DFT results

According to HSE06, Ca3MgZn2N2As2 (space group Pm) has a mean distance from the Mg site to its 2 nearest neighbours of 2.289 Å.
According to PBEsol, MgAg2S2 (space group P21/c, #14) has a mean distance from the Mg site to its 2 nearest neighbours of 2.466 Å.
According to r²SCAN+D3(BJ), C2H6Mg (space group P21/c, #14) has a mean distance from the Mg site to its 2 nearest neighbours of 2.150 Å.
According to PBEsol, Ba2MgHgO4 (space group P2/m) has a mean distance from the Mg site to its 2 nearest neighbours of 1.840 Å.